Task: estimate the GGA-PBEsol result for NiMn2S4 (Fd-3m, no. 227).
Answer: volume 14.9 Å³/atom

Q: What does r2SCAN meta-GGA give for ordered YSc0.5In0.5N2 (Cm, no. 8) (-2% (001) biaxial strain)?
A: The volume is 13.1 Å³/atom.